| compound | symmetry | functional | average Ni-site bond length (6 nearest neighbors) [Å] |
|---|---|---|---|
| Ni3Te4 | C2/m, No. 12 | r²SCAN | 2.631 |
| NiAuS2 | P2/c, No. 13 | GGA-PBEsol | 2.266 |